Simulation summary

## La3YLu2O9 [P3m1], -3% biaxial strain in the (10-10) plane
GGA-PBEsol results
strain energy per atom: 8.778 meV per atom
mean in-plane normal stress in the tension-positive convention: -3.349 GPa

## Ba2CoNiN2 [Pmmm]
PET-OMat-S (machine-learned potential) results
G$_H$: 36.42 GPa
modulus of elasticity (Hill average): 96.40 GPa
highest phonon frequency at q = 0 for the cell used in the calculation: 687.5 cm^-1
Poisson's ratio (Voigt–Reuss–Hill average): 0.324
longitudinal wave velocity of the polycrystalline aggregate: 4.773 km s⁻¹
shear sound speed (polycrystalline): 2.438 km s⁻¹

## PtSeO$_4$ [Cmcm, No. 63], at 2.5 gigapascals
HSE results
distance from oxygen to the furthest atom in its first coordination sphere: 2.036 Å
ΔV/V$_0$: -2.616 %

## CuSrSb [P4/nmm, No. 129]
MS-B86bl results
mean density of states in a window of roughly ±0.2 eV centred on E$_F$: 0.133 states/eV per atom

## MnNbAs [P-62m, No. 189]
LDA results
remark: not the ground state; doubtful: it relaxed to a cell whose proportions differ from the given one's by over 8%
elastic constant C$_{13}$: 205.6 GPa
elastic constant C$_{33}$: 324.5 GPa
elastic constant C$_{44}$: 107.5 GPa
maximum atom-resolved spin moment: 0.417 μB
MAE per atom (> 0 for easy axis): -0.009 meV per atom
K$_{MCA}$ (> 0 for an easy axis): -0.110 MJ/m³

## H$_3$PO$_4$ [Cm, No. 8], at 2 gigapascals
rev-vdW-DF2 results
conduction-band effective mass: 0.49 m₀

## KCN$_5$O$_2$ [Cc, No. 9], -0.5% equibiaxial strain in (001)
GLLB-SC results
computed minimum direct band gap: 4.667 eV

## ZnGeP$_2$ [Fdd2, No. 43]
GGA-PBEsol results
remark: doubtful: two programs disagree under PBEsol
k at 589 nm: 0.993

## Co$_5$PtPd$_2$ [Cmmm, No. 65]
PET-OMat-S (machine-learned potential) results
lowest Γ-point phonon frequency excluding acoustic modes (imaginary reported as negative): 86.35 cm^-1

## ZrSrO$_3$ [Cmcm, No. 63]
r²SCAN results
conduction-band effective mass: 0.62 m₀

## BeZnSnGeP4 [Ama2]
r²SCAN results
remark: doubtful: the gap is so narrow that the bands may be inverted
conduction-band effective mass: 0.12 m₀

## Sc$_4$Ba$_3$O$_9$ [R3, No. 146], with the lattice vectors of Sr$_3$Sc$_4$O$_9$
vdW-DF-C09 results
computed band gap E$_g$: 3.53 eV